r²SCAN predicts that a Ru-on-Ir substitution (Ru$_\text{Ir}$) (5-fold site) in Ir$_{5}$Ge$_{7}$ (I4mm, tetragonal) (1 in 15) has an electronic density of states near the Fermi level (within about 0.4 eV) of 0.394 states/eV per atom.

GGA-PBEsol gives Zr$_{2}$Co$_{2}$Sn(100) (Cmmm, orthorhombic) (7.8 Å film) a work function Φ of 4.0 eV.

SevenNet-l3i5 (machine-learned potential) predicts that a neutral O interstitial defect (O$_\text{i}$) in Ta$_{4}$Nb$_{4}$CN$_{3}$ (P3m1, trigonal) (48-atom cell, from the pure elements) has a formation enthalpy of -2.5 eV.

r²SCAN+D3(BJ) predicts that a two-dimensional (2D) nanosheet of TaW$_{2}$SnS$_{8}$ (Cm, monoclinic) (2 layers) has a work function Φ of 6.0 eV.

r²SCAN predicts that a neutral C interstitial defect (C$_\text{i}$) in BaMgIn$_{3}$ (I4mm, tetragonal) (25-atom cell) has an electronic density of states near the Fermi level (within about 0.4 eV) of 0.395 states/eV per atom.

HSE predicts that the (110) surface of Sc5IrNi4 (P4/mmm) (8.8 Å film) has a work function Φ of 3.7 eV.

GGA-PBEsol gives TaRu3Si2 (P4/mmm) a stiffness matrix element C44 of 87.47 GPa, a Poisson's ratio ν$_{H}$ in the Hill approximation of 0.336, a speed of sound (longitudinal, polycrystalline) of 6.056 km/s, a shear sound speed (polycrystalline) of 3.011 km/s and a Debye temperature from elastic constants of 424.3 K.

rVV10 predicts that a two-dimensional (2D) nanosheet of Hf$_{3}$Zr$_{2}$S$_{4}$Se$_{6}$ (Cm, monoclinic) (2 layers) has a directional harmonic mean hole mass ⟨1/m$_{h}$*⟩⁻¹ of 0.207 m0.

GGA-PBEsol gives Pd$_{5}$Ni$_{7}$(100) (C2/m, monoclinic) (5.8 Å film) an electronic density of states near the Fermi level (within about 0.2 eV) of 1.728 states/eV per atom, a spin polarization around the Fermi energy of -77.32 % and a largest atomic spin magnetic moment of 0.942 Bohr magnetons.

GGA-PBEsol gives Sr$_{4}$Sb$_{2}$O (I4mm, tetragonal) a stiffness matrix element C13 of 26.25 GPa, a stiffness matrix element C33 of 55.27 GPa, a stiffness matrix element C44 of 24.69 GPa, a Poisson's ratio ν$_{H}$ in the Hill approximation of 0.236, a speed of sound (longitudinal, polycrystalline) of 4.022 km/s and a shear sound speed (polycrystalline) of 2.364 km/s.

r²SCAN+rVV10 predicts that a neutral vacancy on the Ti sublattice (V$_\text{Ti}$) (site 1 of 3) in Ti$_{5}$Al$_{2}$N$_{3}$ (R$\bar{3}$m, rhombohedral) (40-atom cell) has an electronic density of states near the Fermi level (within about 0.4 eV) of 0.425 states/eV per atom.

DFT-LDA predicts that a Pd-on-Rh substitution (Pd$_\text{Rh}$) in RhPtGe (F$\bar{4}$3m, cubic) (1 in 8) (remark: doubtful: it includes the strain energy of another functional's geometry) has a substitutional energy of -0.1 eV.

GGA-PBEsol gives Ta$_{4}$CN(010) (C2/m, monoclinic) (6.2 Å film) a work function Φ of 3.7 eV.

DFT-LDA gives a neutral Ca vacancy in Ca2HgBr6 (C2/m) (27-atom cell) a net spin magnetisation per cell of 2 Bohr magnetons and a largest atomic spin magnetic moment of 0.300 Bohr magnetons.

GGA-PBEsol predicts that CdPb2Sn3Te5Se (P1) has a mean atomic volume of 30 Å^3/atom.

rev-vdW-DF2 predicts that the (10-10) surface of CrRu3 (P63/mmc) (11.5 Å film) (remark: doubtful: it includes the strain energy of another functional's geometry) has a surface energy γ of 2.9 J/m2.